In₂Al₂SeS₃ [Cm] (Cm site ordering, fraction of unlike pairs = 60%) was studied in MACE-MPA-0 (machine-learned potential), where its relative energy taking the Cm atomic ordering with 40% unlike-species pairs as zero equals 0.512 meV/atom.